Simulation summary

According to DFT-r2SCAN, an O atom (bonded to 1 In, 1 Ga and 2 Zn; to 2 In and 2 Zn without the defect; 1.78 Å from the defect) at an O vacancy holding one H (charge -1; as H on metal; the missing O was bonded to 2 In and 1 Zn; nearest metals In at 2.0 Å, In at 2.1 Å, Zn at 2.4 Å, Ga at 2.8 Å and Ga at 2.9 Å) in amorphous InGaZnO4 (remark: not checked against measurements; a learned potential made the glass; metals trap two of the electrons, and in HSE06 such forms are almost never as stable as charge +1; without the cell's charged background, about 0.2 eV higher per unit of positive charge; with the core hole its sign may differ) has an initial-state O 1s core-level binding energy shift relative to the O average in the defect-free film of -0.15 eV and an initial-state ΔBE(O 1s) vs. the same atom without the defect of 0.14 eV. At the DFT-r2SCAN level, an O atom (bonded to 2 In and 2 Zn; 3.72 Å from the defect) at an O vacancy holding two H (charge +2; as one H on metal and a hydroxyl; the missing O was bonded to 4 In; nearest metals In at 2.0 Å, In at 2.3 Å, In at 2.4 Å, In at 2.7 Å and In at 3.6 Å) in amorphous In-Ga-Zn oxide (In:Ga:Zn = 2:1:1) (remark: not checked against measurements; a learned potential made the glass; without the cell's charged background, about 0.2 eV higher per unit of positive charge; with the core hole its sign may differ) shows an initial-state O 1s core-level binding energy shift relative to the O average in the defect-free film of 0.33 eV and an initial-state ΔBE(O 1s) vs. the same atom without the defect of 0.13 eV.